r2SCAN meta-GGA run on Cl2Eu2O7Ta2 (C2/m, #12) finished: effective hole mass 11° away from the [10−1] direction = 2.2 mₑ, hole effective mass m_h* at 30° from the (001) normal = 6.9 mₑ, hole mass along the b-axis = 8.2 mₑ
r2SCAN+rVV10 run on BaF8Sn2Zn (P-1, #2) finished: effective mass of holes at 7° to the c-axis = 0.87 mₑ, effective mass of holes at 9° to the bc-plane normal = 3.9 mₑ, effective mass of holes at 6° to the ac-plane normal = 23 mₑ
r2SCAN+rVV10 run on Br4Cl2Ga2Hf (C2/m, #12) finished: hole effective mass m_h* at 22° from the (001) normal = 0.73 mₑ, effective hole mass 3° away from the [10−1] direction = 1.8 mₑ, hole mass along the b-axis = 2.9 mₑ
r2SCAN meta-GGA run on BiRh2SbZr2 (Pm, #6) finished: hole mass along the b-axis = 0.52 mₑ, effective mass of holes at 9° to the bc-plane normal = 0.56 mₑ, effective mass of holes at 9° to the c-axis = 0.64 mₑ
r2SCAN+rVV10 run on BaBr6NaTb (P-31c, #163) finished: valence-band hole effective mass within the ab plane = 14 mₑ, m_h* (∥ c) = 1.8 mₑ
r2SCAN+rVV10 run on Ce2HfK2S6 (C2/m, #12) finished: hole mass along the b-axis = 25 mₑ, hole effective mass along [100] = 32 mₑ
r2SCAN meta-GGA run on alpha-CuMoO4 (P-1) finished: effective mass of holes at 16° to the ac-plane normal = 11 mₑ, effective mass of holes at 16° to the a-axis = 24 mₑ, effective mass of holes at 13° to the c-axis = 38 mₑ
r2SCAN meta-GGA run on K8Tl10Zn (P4/nnc, #126) finished: valence-band hole effective mass within the ab plane = 1.1 mₑ, m_h* (∥ c) = 0.84 mₑ
r2SCAN meta-GGA run on fergusonite NbO4Tm finished: effective mass of holes at 20° to the bc-plane normal = 1.3 mₑ, effective mass of holes at 20° to the c-axis = 2.5 mₑ, hole mass along the b-axis = 8.3 mₑ
r2SCAN meta-GGA run on CaBi2B4O10 (P-1) finished: effective hole mass 14° away from the [11−1] direction = 2.2 mₑ, effective mass of holes at 17° to the bc-plane normal = 4.7 mₑ, m_h* (21° from b) = 7.8 mₑ
r2SCAN+U+rVV10 run on AgCl12Mn5 (C2/m, #12) finished: hole effective mass along [100] = 5.5 mₑ, hole mass along the b-axis = 6.0 mₑ
r2SCAN+U run on MgNi2O4 (Cm, #8) finished: hole mass along the b-axis = 1.7 mₑ, hole effective mass along [100] = 2.2 mₑ